Calculated properties

formula  space group  system  theory  result
ordered K0.5Na1.5O  #224  -  DFT (r2SCAN)  magnetic moment 0.00 μ_B/atom
KNaSiO3  #4  -  r2SCAN+U ΔSCF, scaled to measurement  estimated energy of the first 4f–5d absorption band of Eu²⁺ 2.85 eV
AcPtInSn2  #129  -  DFT (r2SCAN)  ΔHf -0.74 eV/atom
CsPd2Ag  #166  -  DFT (r2SCAN)  crystal density 8.45 g cm⁻³; energy of cohesion 2.87 eV/atom; total density of states (TDOS) at EF 0.43 per eV per atom
LiMg2AlSe4  #7  -  DFT (r2SCAN)  ΔHf -1.36 eV/atom
Li2IrZn  #216  -  DFT (r2SCAN)  magnetic moment 0.00 μ_B/atom
CsHf2N3  #164  -  DFT (r2SCAN)  crystal density 9.64 g cm⁻³; decomposition energy (negative if stable) 3 meV atom⁻¹; energy of cohesion 6.10 eV/atom
CsLaRu4As4  P4/mmm  (001) surface  DFT (PBE)  surface energy per unit area 0.25 J m-2
LaTiNb3  #129  no spin  DFT (PBE)  crystal density 7.30 g cm⁻³; energy of cohesion 6.01 eV/atom; total density of states (TDOS) at EF 1.67 per eV per atom
SrAu2Ge2  I4/mmm  (112) surface  DFT (PBE)  surface energy per unit area 0.60 J m-2
Ga4As3Sb structure under an imposed strain of +1.7%  -  -  DFT (PBEsol)  mixing enthalpy ΔH_mix relative to the binaries 25.4 meV atom⁻¹
Pd5SbP  #123  -  DFT (r2SCAN)  volume 15.8 Å³ per atom